Computed values

- a-SiO₂, surface OH number density = 4.1 per nm², etch step (*O)3Si(OH) + HF(g) + HF(g) → (*O)2SiF(OH) + *OH + HF(g) (HF breaking the Si-O back bond, with a second HF as the proton's relay), at one SiO₄ unit with initial-state Si–O distances of 1.59, 1.61, 1.64 and 1.65 Å, lateral cell area 1.45 nm²: RPBE//r2SCAN+rVV10 (remark: not checked against measurements; one patch of a glass that a learned potential made; one site of one small amorphous model; the surface is metastable, as it has a lower form) initial-state coadsorption energy E_coads for both molecules (negative values indicate binding) -0.82 eV
- amorphous Si₂N₂O with NH₂, OH and NH surface densities of 1.7, 3.4 and 3.4 nm⁻², respectively, etch step (*NH)2(*O)Si(OH) + HF(g) + HF(g) → (*NH)2(*O)SiF + HF(g) + H2O(g) (HF replacing OH, with a second HF as the proton's relay), cleavage of the 1.62 Å bond of the Si initially coordinated by O at 1.62 and 1.66 Å and N at 1.70 and 1.73 Å, cell area 1.18 nm²: r2SCAN+rVV10 (remark: not checked against measurements; one patch of a glass that a learned potential made; one site of one small amorphous model; the surface is metastable, as it has a lower form) E(slab with both reactants co-adsorbed) − E(slab) − ΣE(isolated molecules) -1.78 eV
- β-Si₃N₄ (0001) slab with 6.0 surface NH₂ and 6.0 surface NH per square nanometer, etch step (*N)SiF3 + HF(g) + H2O(g) → *NH + H2O(g) + SiF4(g) (HF breaking the last Si-N back bond, with H2O as the proton's relay; once the site has reacted with 2 HF; the site also has a dative bond), surface unit cell of 1.50 nm²: r2SCAN+rVV10 (remark: not checked against measurements; a proton is already shared or passed in the adsorbed state; the reference surface relaxed to a lower form) initial-state coadsorption energy E_coads for both molecules (negative values indicate binding) -1.58 eV
- Si(110), with one H on each top Si atom, etch step (*Si)(*SiH)SiF2 + HF(g) + HF(g) → (*Si)SiF3 + *SiH2 + HF(g) (HF breaking the Si-Si chain bond, with a second HF as the proton's relay; once the site has reacted with 1 HF), 1.25 nm² cell: HSE06-D3(BJ)//r2SCAN+rVV10 (remark: not checked against measurements) E(slab with both reactants co-adsorbed) − E(slab) − ΣE(isolated molecules) -0.61 eV, ΔE on going from isolated reactants to isolated products at the preferred site among those tested -0.69 eV
- Ge(111) terminated with one Br per outermost Ge atom, etch step (*Ge)3GeBr + H2O(g) + H2O(g) → (*Ge)3Ge(OH) + HBr(g) + H2O(g) (H2O replacing Br, with a second H2O as the proton's relay), surface unit cell of 1.25 nm²: RPBE//r2SCAN+rVV10 (remark: not checked against measurements) initial-state coadsorption energy E_coads for both molecules (negative values indicate binding) -0.10 eV, energy change of reaction, separated reactants to products after desorption 0.47 eV, reaction energy to the adsorbed products, referenced to the separated reactants, excluding desorption 0.35 eV, desorption energy (E_des) of both product molecules 0.13 eV
- wurtzite ZnO(0001) fluorinated with 5.6 bridging F nm⁻², etch step *ZnF + *O + HF(g) + H2O(g) → *ZnF-F + *O-H + H2O(g), where F is shared with Zn and Zn (HF splitting its H-F bond over ZnF and O, with H2O as the proton's relay), site with one O having initial d(O–Zn) = 1.94, 2.01, 2.04, 2.05 Å, cell area 1.08 nm²: HSE06-D3(BJ)//r2SCAN+rVV10 (remark: not checked against measurements; the polar slab has an unscreened field) E(slab with both reactants co-adsorbed) − E(slab) − ΣE(isolated molecules) -2.05 eV, ΣE(isolated products) − ΣE(isolated reactants) -0.81 eV, E(adsorbed products) − E(separated reactants) -1.65 eV, E_des of the gaseous product 0.84 eV
- hydroxylated bixbyite Y2O3(111), with 3.1 bridging OH per nm², etch step *Y + *OH + HF(g) + H2O(g) → *Y-F + H2O(g) + H2O(g) (HF turning OH into H2O, with H2O as the proton's relay), 1.94 nm² cell: rev-vdW-DF2//r2SCAN+rVV10 (remark: not checked against measurements) initial-state coadsorption energy E_coads for both molecules (negative values indicate binding) -1.42 eV, energy change of reaction, separated reactants to products after desorption -0.61 eV, reaction energy to the adsorbed products, referenced to the separated reactants, excluding desorption -2.28 eV, desorption energy (E_des) of both product molecules 1.67 eV
- Si₀.₅Ge₀.₅(100) with each Si–Ge dimer capped by OH at Si and H at Ge, alternating sides along the row, etch step (*Ge)2(*GeH)Si(OH) + HF(g) + HF(g) → (*Ge)2(*GeH)SiF + HF(g) + H2O(g) (HF replacing OH, with a second HF as the proton's relay), at the Si atom initially bonded to one O (1.66 Å) and three Ge (2.39, 2.39, 2.46 Å), 1.66 Å bond cleaved, 1.22 nm² surface cell: r2SCAN+rVV10 (remark: not checked against measurements; one random arrangement of the alloy) E(slab with both reactants co-adsorbed) − E(slab) − ΣE(isolated molecules) -1.43 eV
- fluorinated rutile SnO2(110), with 4.7 terminal F and 4.7 bridging F per nm², etch step *SnF2 + *O + HF(g) + HF(g) → *SnF2-F + *O-H + HF(g) (HF splitting its H-F bond over SnF2 and O, with a second HF as the proton's relay), at a site with one Sn that starts bonded to O at 2.02, O at 2.02, O at 2.03, O at 2.03, F at 2.08 and F at 2.08 Å, 1.29 nm² cell: RPBE//r2SCAN+rVV10 (remark: not checked against measurements; sensitive to the slab's thickness) E(slab with both reactants co-adsorbed) − E(slab) − ΣE(isolated molecules) 0.02 eV, ΣE(isolated products) − ΣE(isolated reactants) 1.72 eV, E(adsorbed products) − E(separated reactants) 1.46 eV, E_des of the gaseous product 0.25 eV
- noncrystalline Ta₂O₅ surface with 4.7 OH per 100 Å², etch step *Ta + *OH + HCl(g) + H2O(g) → *Ta-Cl + H2O(g) + H2O(g) (HCl turning OH into H2O, with H2O as the proton's relay), initial-state d(Ta–O) = 1.90, 1.90, 1.90, 2.04, 2.09, 2.10 Å, 1.27 nm² surface cell: HSE06-D3(BJ)//r2SCAN+rVV10 (remark: not checked against measurements; one patch of a glass that a learned potential made; the surface is metastable, as it has a lower form) E(slab with both reactants co-adsorbed) − E(slab) − ΣE(isolated molecules) -1.17 eV, ΣE(isolated products) − ΣE(isolated reactants) 0.68 eV, ΔE on going from isolated reactants to isolated products at the preferred site among those tested -0.54 eV, E(adsorbed products) − E(separated reactants) -1.11 eV
- hydroxylated α-Al₂O₃(1-102) with surface densities of 4.1 nm⁻² terminal OH and 4.1 nm⁻² bridging OH, etch step *Al + *OH + HF(g) + H2O(g) → *Al-F + H2O(g) + H2O(g) (HF turning OH into H2O, with H2O as the proton's relay), 1.22 nm² supercell: RPBE//r2SCAN+rVV10 (remark: not checked against measurements) E(slab with both reactants co-adsorbed) − E(slab) − ΣE(isolated molecules) -1.55 eV, ΣE(isolated products) − ΣE(isolated reactants) -0.62 eV, E(adsorbed products) − E(separated reactants) -2.73 eV, combined desorption energy of the two volatile products 2.11 eV
- bixbyite-phase In₂O₃(111) after hydroxylation, with 3.4 μ-OH per nm², etch step *In + *OH + HCl(g) + H2O(g) → *In-Cl + H2O(g) + H2O(g) (HCl turning OH into H2O, with H2O as the proton's relay), 1.78 nm² supercell: r2SCAN+rVV10 (remark: not checked against measurements) E(slab with both reactants co-adsorbed) − E(slab) − ΣE(isolated molecules) -1.18 eV, ΣE(isolated products) − ΣE(isolated reactants) -1.03 eV, E(adsorbed products) − E(separated reactants) -2.64 eV